DFT results

| crystal | symmetry | method | width of the hyperbolic frequency range [eV] | absorptive part ε_2 of the interband dielectric function averaged from 800 to 2500 nm |
|---|---|---|---|---|
| trigonal Pt4Cu3Al2 | P-3m1 | r2SCAN | 0.00 | 35 |
| tetragonal Mg4CuZn | I422 | r2SCAN | 0.00 | 68 |